Computed values

Formula; Space group; System; Functional; Result
AuY; Cmcm; lattice fixed to that of YPd; MS-PBEl; "density of states within about 0.2 eV of the Fermi level 0.669 states/eV per atom; mean Fermi velocity 4.075 10⁵ m/s"
SrPtSb; P63/mmc; -; PBEsol+SOC; density of states within about 0.2 eV of the Fermi level 0.732 states/eV per atom
Mo2TiTa; Cmmm; lattice fixed to that of TaWMo2; optPBE-vdW; "density of states within about 0.2 eV of the Fermi level 1.177 states/eV per atom; mean Fermi velocity 3.882 10⁵ m/s"
Al2ZnCuAu2Hf2; P-4m2; -; DFT (r2SCAN); density of states within about 0.2 eV of the Fermi level 0.318 states/eV per atom